Computed values

At the HSE06 on r2SCAN geometries level, an O atom (bonded to 2 Ga and 1 Zn; 2.75 Å from the defect) at an O vacancy holding two H (charge +2; as one H on metal and a hydroxyl; the missing O was bonded to 1 In, 1 Ga and 2 Zn; nearest metals Ga at 1.9 Å, Zn at 2.1 Å, Zn at 2.5 Å, In at 2.6 Å and Ga at 3.5 Å) in amorphous InGaZnO4 quenched at 3 K/ps (remark: such values missed their lab check; a learned potential made the glass; includes a lasting rearrangement of the glass) shows a ¹⁷O quadrupole coupling C_Q (eQV_zz/h) of 4.42 MHz. According to LAK on r2SCAN geometries, an O atom (bonded to 3 In and 1 Ga; 3.20 Å from the defect) at an O vacancy (charge 0; the missing O was bonded to 3 In and 1 Ga; nearest metals Ga at 1.5 Å, In at 1.8 Å, In at 2.4 Å, In at 3.3 Å and Ga at 3.3 Å) in amorphous In-Ga oxide (In:Ga = 3:1) (remark: such values missed their lab check; a learned potential made the glass) has a ¹⁷O quadrupole coupling C_Q (eQV_zz/h) of 2.64 MHz. At the DFT-r2SCAN level, an O atom (bonded to 3 In and 1 Zn; 3.42 Å from the defect) at interstitial H (charge +1; as a hydroxyl; nearest metals In at 2.5 Å, Zn at 2.6 Å, In at 2.8 Å, In at 2.8 Å and Zn at 2.8 Å) in a-InGaZnO (In:Ga:Zn = 3:1:1) (remark: such values missed their lab check; a learned potential made the glass; includes a lasting rearrangement of the glass) shows a ¹⁷O quadrupole coupling C_Q (eQV_zz/h) of 1.88 MHz and a quadrupolar asymmetry of 0.62. According to r2SCAN with semicore states, an O atom (bonded to 3 Ga at 1.85 to 1.96 Å) in In-Ga-O in the amorphous phase (In:Ga at. ratio 1:2) (defect-free quenched configuration #2) (remark: such values missed their lab check; a learned potential made the glass) has a ¹⁷O quadrupole coupling C_Q (eQV_zz/h) of 4.90 MHz. At the LAK on r2SCAN geometries level, an O atom (bonded to 1 In, 1 Ga and 2 Zn; to 2 In, 1 Ga and 1 Zn without the defect; 3.21 Å from the defect) at an O vacancy holding one H (charge -1; as H on metal; the missing O was bonded to 1 In, 1 Ga and 1 Zn; nearest metals Zn at 1.9 Å, In at 2.2 Å, Ga at 2.4 Å, Ga at 3.0 Å and Ga at 3.4 Å) in a-InGaZnO (In:Ga:Zn = 2:1:1) (remark: such values missed their lab check; a learned potential made the glass; metals trap two of the electrons, and in HSE06 such forms are almost never as stable as charge +1; includes a lasting rearrangement of the glass) shows a ¹⁷O quadrupole coupling C_Q (eQV_zz/h) of -2.49 MHz. According to HSE06 on r2SCAN geometries, an O atom (bonded to 4 Zn at 1.93 to 2.02 Å) (the lower in coupling of 2 such) in Ga-Zn-O in the amorphous phase (Ga:Zn at. ratio 1:5) (defect-free quenched configuration #2) (remark: such values missed their lab check; a learned potential made the glass; the sign means little, as η is near 1) has a ¹⁷O quadrupole coupling C_Q (eQV_zz/h) of -1.95 MHz. At the LAK on r2SCAN geometries level, an O atom (bonded to 2 In, 1 Ga and 1 Zn; to 2 In and 1 Ga without the defect; 3.46 Å from the defect) at an O vacancy (charge 0; the missing O was bonded to 1 In and 3 Zn; nearest metals In at 1.6 Å, Zn at 1.8 Å, Zn at 2.3 Å, Zn at 2.4 Å and Ga at 3.6 Å) in a-InGaZnO (In:Ga:Zn = 1:1:2) (remark: such values missed their lab check; a learned potential made the glass) shows a ¹⁷O quadrupole coupling C_Q (eQV_zz/h) of 3.98 MHz. At the r2SCAN with semicore states level, an O atom (bonded to 1 In, 2 Ga and 1 Zn at 1.85 to 2.29 Å) in a-InGaZnO (In:Ga:Zn = 2:3:1) (defect-free quenched configuration #2) (remark: such values missed their lab check; a learned potential made the glass) shows a ¹⁷O quadrupole coupling C_Q (eQV_zz/h) of -2.41 MHz. According to DFT-r2SCAN, an O atom (bonded to 1 In, 1 Ga and 2 Zn at 1.88 to 2.48 Å) in a-InGaZnO (In:Ga:Zn = 5:1:3) (defect-free quenched configuration #4) (remark: such values missed their lab check; a learned potential made the glass) has a ¹⁷O quadrupole coupling C_Q (eQV_zz/h) of -1.46 MHz and a quadrupolar asymmetry of 0.50. At the LAK on r2SCAN geometries level, an O atom (bonded to 3 In; 3.49 Å from the defect) at an O vacancy holding two H (charge +2; as one H on metal and a hydroxyl; the missing O was bonded to 3 In; nearest metals In at 2.0 Å, In at 2.3 Å, In at 2.6 Å, In at 2.9 Å and In at 3.3 Å) in a-InGaZnO (In:Ga:Zn = 5:1:6) (remark: such values missed their lab check; a learned potential made the glass) shows a ¹⁷O quadrupole coupling C_Q (eQV_zz/h) of 3.34 MHz. According to DFT-r2SCAN, an O atom (bonded to 1 In, 1 Ga and 2 Zn; 2.52 Å from the defect) at an O vacancy holding one H (charge -1; as H on metal; the missing O was bonded to 1 In and 2 Ga; nearest metals Ga at 1.5 Å, Ga at 1.7 Å, In at 2.7 Å, Zn at 3.1 Å and In at 3.5 Å) in a-InGaZnO (In:Ga:Zn = 1:3:2) (remark: such values missed their lab check; a learned potential made the glass; metals trap two of the electrons, and in HSE06 such forms are almost never as stable as charge +1; the sign means little, as η is near 1) has a ¹⁷O quadrupole coupling C_Q (eQV_zz/h) of 2.52 MHz and a quadrupolar asymmetry of 0.96. According to DFT-r2SCAN, an O atom (bonded to 2 Ga and 1 Zn at 1.85 to 2.00 Å) in amorphous Ga-Zn oxide (Ga:Zn = 1:2) (defect-free, quenched sample 1) (remark: such values missed their lab check; a learned potential made the glass; the sign means little, as η is near 1) has a ¹⁷O quadrupole coupling C_Q (eQV_zz/h) of -5.49 MHz and a quadrupolar asymmetry of 0.90. At the DFT-r2SCAN level, an O atom (bonded to 2 In, 1 Ga and 1 Zn; 3.91 Å from the defect) at an O vacancy (charge 0; the missing O was bonded to 2 In and 1 Ga; nearest metals Ga at 1.6 Å, In at 1.8 Å, In at 1.9 Å, In at 3.1 Å and Ga at 3.3 Å) in amorphous In-Ga-Zn oxide (In:Ga:Zn = 4:2:3) (remark: such values missed their lab check; a learned potential made the glass) shows a ¹⁷O quadrupole coupling C_Q (eQV_zz/h) of 2.33 MHz and a quadrupolar asymmetry of 0.32. According to r2SCAN with semicore states, an O atom (bonded to 1 In, 1 Ga and 1 Zn at 1.83 to 2.18 Å) in a-InGaZnO (In:Ga:Zn = 2:2:1) (defect-free quenched configuration #8) (remark: such values missed their lab check; a learned potential made the glass; the sign means little, as η is near 1) has a ¹⁷O quadrupole coupling C_Q (eQV_zz/h) of -3.03 MHz. According to HSE06 on r2SCAN geometries, an O atom (of a hydroxyl; neighbours Ga at 1.90 Å (which has 4 O), In at 2.21 Å (6 O); H at 0.976 Å; 0.98 Å from the defect) at interstitial H (charge +1; as a hydroxyl; nearest metals Ga at 2.4 Å, Ga at 2.7 Å, In at 2.8 Å, Ga at 3.1 Å and Ga at 3.4 Å) in a-InGaZnO (In:Ga:Zn = 3:2:1) (remark: such values missed their lab check; a learned potential made the glass) has a ¹⁷O quadrupole coupling C_Q (eQV_zz/h) of 7.24 MHz and a quadrupolar asymmetry of 0.68. According to HSE06 on r2SCAN geometries, an O atom (bonded to 3 In and 1 Zn; 2.97 Å from the defect) at an O vacancy (charge +2; the missing O was bonded to 3 In and 2 Zn; nearest metals Zn at 2.2 Å, In at 2.4 Å, In at 2.4 Å, Zn at 2.4 Å and In at 2.6 Å) in In-Zn-O in the amorphous phase (In:Zn at. ratio 1:2) (remark: such values missed their lab check; a learned potential made the glass) has a ¹⁷O quadrupole coupling C_Q (eQV_zz/h) of 1.49 MHz. At the DFT-r2SCAN level, an O atom (bonded to 2 In and 1 Ga; 2.53 Å from the defect) at an O vacancy holding one H (charge -1; as H on metal; the missing O was bonded to 3 In and 1 Ga; nearest metals In at 1.7 Å, Ga at 2.2 Å, In at 2.2 Å, Ga at 2.5 Å and Ga at 3.5 Å) in amorphous In-Ga oxide (In:Ga = 2:1) (remark: such values missed their lab check; a learned potential made the glass; metals trap two of the electrons, and in HSE06 such forms are almost never as stable as charge +1) shows a ¹⁷O quadrupole coupling C_Q (eQV_zz/h) of 5.65 MHz and a quadrupolar asymmetry of 0.49. At the LAK on r2SCAN geometries level, an O atom (bonded to 3 Ga; to 4 Ga without the defect; 1.69 Å from the defect) at an O vacancy (charge +2; the missing O was bonded to 3 Ga; nearest metals Ga at 1.7 Å, Ga at 2.0 Å, Ga at 2.0 Å, Ga at 3.0 Å and Ga at 3.5 Å) in amorphous Ga2O3 (remark: such values missed their lab check; a learned potential made the glass; includes a lasting rearrangement of the glass) shows a ¹⁷O quadrupole coupling C_Q (eQV_zz/h) of 5.46 MHz. At the LAK on r2SCAN geometries level, an O atom (bonded to 2 In and 2 Zn at 2.01 to 2.16 Å) in In-Zn-O in the amorphous phase (In:Zn at. ratio 1:3) (defect-free quenched configuration #3) (remark: such values missed their lab check; a learned potential made the glass) shows a ¹⁷O quadrupole coupling C_Q (eQV_zz/h) of -1.90 MHz. At the LAK on r2SCAN geometries level, an O atom (bonded to 3 In at 2.11 to 2.22 Å) in In-Zn-O in the amorphous phase (In:Zn at. ratio 1:1) (defect-free quenched configuration #4) (remark: such values missed their lab check; a learned potential made the glass) shows a ¹⁷O quadrupole coupling C_Q (eQV_zz/h) of 2.90 MHz. At the HSE06 on r2SCAN geometries level, an O atom (bonded to 4 In; 3.98 Å from the defect) at an O vacancy holding two H (charge +2; as one H on metal and a hydroxyl; the missing O was bonded to 4 In; nearest metals In at 1.9 Å, In at 2.2 Å, In at 2.3 Å, In at 2.5 Å and In at 3.7 Å) in In2O3 in the amorphous phase (remark: such values missed their lab check; a learned potential made the glass) shows a ¹⁷O quadrupole coupling C_Q (eQV_zz/h) of 2.13 MHz.